crystal & space group & system & method & result \\
\hline
Ag2 Cu1 Zn3 & Cmmm & (010)-oriented surface, 12.6-Å-thick slab & DFT (PBEsol) & vacuum work function 4.7 eV \\
Co1 F4 Rb2 & I4/mmm & - & DFT (PBEsol) & calculated band gap 0.0 eV \\
Al7 Au1 Sr2 & P4mm & neutral missing aluminum atom (site 4 of 5), calculated in a cell of 40 atoms & HSE12s & density of states within about 0.4 eV of the Fermi energy 0.291 states/eV per atom \\
As2 Sn2 Sr1 & R-3m & (11-20)-oriented surface, 8.4-Å-thick slab & hybrid DFT (HSE06) & VBM depth below vacuum 4.1 eV \\